Crystal; Space group; Case; Functional; Result
Mn7Co; #166; -; DFT (r2SCAN); "electronic density of states near the Fermi level (within about 0.2 eV) 0.718 states/eV per atom; spin polarization P close to the Fermi level -55.78 %; VRH shear modulus G 48.09 GPa; polycrystalline Young's modulus (Hill) 121.9 GPa; C11 181.4 GPa; C12 57.67 GPa"
BaSrHg2Sb2; #164; P = 2 GPa; WC; electronic density of states near the Fermi level (within about 0.2 eV) 0.313 states/eV per atom
Sc3Pd2GaSn3; P-6; on the lattice of Sc3Pd2Al3Ga; DFT (PBEsol); electronic density of states near the Fermi level (within about 0.2 eV) 0.401 states/eV per atom
YSi2; P6/mmm; -; DFT (PBEsol); "electronic density of states near the Fermi level (within about 0.2 eV) 0.578 states/eV per atom; avg. Fermi velocity vF 6.973 10⁵ m/s"
Nb2SiC; #194; (0001) plane strained biaxially by +2%, remaining dimensions unchanged; revTPSS; electronic density of states near the Fermi level (within about 0.2 eV) 0.354 states/eV per atom
CaPdF5; #71; -; DFT (PBEsol); electronic density of states near the Fermi level (within about 0.2 eV) 0.241 states/eV per atom
RhCo3; #44; -; hybrid DFT (HSE06); "electronic density of states near the Fermi level (within about 0.2 eV) 0.445 states/eV per atom; spin polarization P close to the Fermi level -44.74 %; maximum local spin moment 2.155 Bohr magnetons"
ScAgNiGa; #186; -; DFT (r2SCAN); electronic density of states near the Fermi level (within about 0.2 eV) 0.522 states/eV per atom